Simulation summary

r²SCAN predicts that MoWAl (space group Fmm2, #42) has a phonon-limited resistivity at 300 K of 55.2 μΩ cm.